monoclinic BiGaO₃ in Pc
functional: r²SCAN+rVV10
ΔH_f: -1.7 eV/atom

tetragonal BeGa₂Te₂ in I4₁/amd
functional: r2SCAN
ΔH_f: -0.3 eV/atom

trigonal Ge₂TaSe₄ in P-3m1
functional: r²SCAN+rVV10
ΔH_f: -0.5 eV/atom

rhombohedral ScAlCO in R-3m
functional: r2SCAN
ΔH_f: -1.9 eV/atom

orthorhombic NbSnSb in Fmmm
functional: r2SCAN
ΔH_f: -0.2 eV/atom

tetragonal SrMn₃O₄ in P4/mmm
functional: r²SCAN+U
ΔH_f: -2.0 eV/atom

orthorhombic Sr₃Y₂P₄ in Pmc2₁
functional: r2SCAN
ΔH_f: -1.5 eV/atom

orthorhombic BaBiSnF₇ in Pca2₁
functional: r2SCAN
ΔH_f: -3.0 eV/atom

tetragonal V₂Cr₃Si in P4₂/mmc
functional: r2SCAN
ΔH_f: -0.1 eV/atom

orthorhombic MoCu₃ in Pbcm
functional: r2SCAN
ΔH_f: 0.1 eV/atom

monoclinic Mg₉V₇O₁₆ in C2/m
functional: r²SCAN+U
ΔH_f: -2.6 eV/atom

monoclinic Ti₃WN₆ in C2/m
functional: r2SCAN
ΔH_f: -1.1 eV/atom